Calculations on Bi2Sb2S3Se3 [Pm, #6] with PBE+D3 yield a formation energy of -0.33 eV per atom. Calculations on HfSnSO3 [Cm, #8] with SevenNet-l3i5 (machine-learned potential) yield a formation energy of -2.02 eV per atom. Calculations on FeNiB [Ima2] with MACE-MPA-0 (machine-learned potential) yield a formation energy of -0.25 eV per atom. With DFT-PBE, we obtain for Hf2Ti2VN5 [I4mm, #107] (remark: doubtful: it includes the strain energy of another functional's geometry) a formation energy of -1.74 eV per atom.